| Compound | Space group | experimental value | Functional | Formation energy per atom [eV/atom] |
|---|---|---|---|---|
| Mg(HSeO3)2 | P21/c | - | DFT (r2SCAN) | -1.32 |
| gamma-CuI | - | formation enthalpy -67.8 kJ/mol (marshite, 298 K) | PBE0 | -0.39 |
| Na2CdBr2F2 | I4/mmm | - | rev-vdW-DF2 | -1.85 |
| TiTeSe | C2/m | - | r2SCAN+D4 | -1.07 |